Computed values

PH₃(ads) → PH₂(ads) + H(ads) on Si-terminated NiSi₂(111) | harmonic transition-state theory on RPBE//rev-vdW-DF2 | log10 of the forward rate constant in s⁻¹ (200 °C) 9.3 | log10 of the forward rate constant in s⁻¹ (300 °C) 9.8 | log10 of the forward rate constant in s⁻¹ (400 °C) 10.1 | log10 of the backward rate constant in s⁻¹ (300 °C, per site at unit coverages) 3.9 | log10 of the reaction probability per collision from the gas (300 °C) -6.5
reaction Ru(tmm)(CO)2* → Ru(tmm)(CO)* + CO* on Ru(0001), tmm: trimethylenemethane | harmonic transition-state theory on optB88-vdW//rev-vdW-DF2 (remark: the same calculation in rev-vdW-DF2 missed its lab check on barriers; the barrier may be too low, as DFT didn't follow the whole path) | log10 of the forward rate constant in s⁻¹ (200 °C) 9.0 | log10 of the forward rate constant in s⁻¹ (300 °C) 9.7 | log10 of the forward rate constant in s⁻¹ (400 °C) 10.3 | log10 of the backward rate constant in s⁻¹ (300 °C, per site at unit coverages) 6.2